First-principles data

V3Nb2Ti3Li4O16 in Cm, monoclinic by r2SCAN => bulk modulus 139 GPa
WBiBaKO6 (111) surface in F-43m, cubic by r2SCAN (remark: perhaps lowered by a distortion) => surface energy per unit area 0.58 J/m²
Pd4Ca3As4 (011) surface in Immm, orthorhombic by r2SCAN => surface energy per unit area 0.93 J/m²
AlSiCN in Pmc21, orthorhombic by HSE06 => theoretical bandgap energy 3.76 eV